Q: What does r2SCAN meta-GGA give for ZnPd₇P₂Te₂ (I4/mmm, no. 139)?
A: The incompressibility is 121 GPa.

Q: What does r²SCAN + spin-orbit coupling give for BiAl2SbO8 (Cmmm)?
A: The spin-splitting energy ΔE (VB) is 0.00 meV, the k-linear spin-splitting coefficient of the valence band is 0.00 eV Å, the conduction-band spin splitting is 0.00 meV and the conduction-band spin-splitting constant α is 0.00 eV Å.

Q: What does r²SCAN+rVV10 give for Os₂O₃F₇ (P2₁/c, no. 14)?
A: The Os–O nearest-neighbor distance is 1.68 angstrom and the Os–F nearest-neighbor distance is 1.85 angstrom.

Q: What does r2SCAN meta-GGA give for Ca₂AgO₆As (Cmc2₁, no. 36)?
A: The mean Bader atomic volume of silver is 16.5 Å³, the mean Bader atomic volume of calcium is 12.2 Å³, the mean Bader atomic volume of arsenic is 8.0 Å³ and the mean Bader atomic volume of oxygen is 16.0 Å³.

Q: What does r²SCAN+U+rVV10 give for Rb3Cu2Br2Cl5 (I4/mmm)?
A: The density of states at the Fermi level is 0.15 per eV per atom.

Q: What does r²SCAN+U give for InMnO₃ (P1̄, no. 2)?
A: The n-type DOS effective mass is 7.3 m0, the effective DOS N_c (T = 300 K) is 5e+20 cm^-3, the energy distance to the next-lowest conduction band with the same spin orientation is 1.64 eV, the hole mass is 3.0 m0, the m_dh* is 3.3 m0 and the valence-band effective DOS at 300 K is 1.5e+20 cm^-3.

Q: What does r2SCAN meta-GGA give for Mn₂BaN₃ (Cmcm, no. 63)?
A: The logarithmic derivative of the magnetic moment with respect to volume is 1.28 and the incompressibility K is 57.4 GPa.

Q: What does r²SCAN+U give for PdNi₂O₄ (Cmmm, no. 65)?
A: The ΔE to next VB (same spin) is 0.28 eV.

Task: estimate the r2SCAN meta-GGA result for Cr₃VTa₂ (R3̄m, no. 166).
Answer: interband part of Im ε(ω) at a photon energy of 0.5 eV 19, interband part of Im ε(ω) at a photon energy of 0.75 eV 21, interband part of Im ε(ω) at a photon energy of 1 eV 24, interband part of Im ε(ω) at a photon energy of 1.25 eV 31, interband part of Im ε(ω) at a photon energy of 1.5 eV 35 and interband part of Im ε(ω) at a photon energy of 2 eV 46

Task: estimate the r2SCAN meta-GGA result for GaIn₂Co₂ (Immm, no. 71).
Answer: avg. Im ε_inter for λ from 800 to 2500 nm 18

Q: What does r2SCAN meta-GGA give for Ni₄CaSb₁₂ (Im3̄, no. 204)?
A: The DOS(E_F) (with SOC) is 0.66 per eV per atom.

Q: What does r²SCAN+rVV10 give for Tb₂K₃SbTe₆ (C2/m, no. 12)?
A: The Sb–Te nearest-neighbor distance is 3.08 angstrom, the Tb–Te nearest-neighbor distance is 3.10 angstrom and the K–Te nearest-neighbor distance is 3.48 angstrom.